DFT results

We ran r2SCAN+rVV10 on the reaction O-H* + MoOCl4 → O-MoOCl3* + HCl on hydroxylated monoclinic ZrO2(-111), with 4.5 bridging OH per nm² (1.33 nm² cell) (remark: this method missed its lab check on barriers; a lower path may exist; includes a rearrangement of the surface) and found that its activation barrier (from the adsorbed state) is 0.43 eV.